Compound, Symmetry, System, Theory, Remark, Minimum principal component of the elastic dipole tensor for q = 0 (positive = expansive) [eV], "P_2 (q = 0), elastic dipole tensor eigenvalue with P_1 ≤ P_2 ≤ P_3 (positive for expansion) [eV]", Largest principal value of the elastic dipole tensor in charge state 0 (positive for lattice expansion) [eV]
polar orthorhombic hafnium oxide, No. 29, "F_O-La_Hf complex, lowest formation energy configuration for each q", DD-r2SCAN, not checked against measurements, 16.5, 17.9, 25.6
4H-SiC, P63mc, "Mg on Si's site next to interstitial C, in its lowest form at each charge", HSE06, not checked against measurements, 15.6, 23.0, 36.7